First-principles data

[r²SCAN] CaCO2(BF4)F (space group C2221): formation energy from the elements = -2.9 eV per atom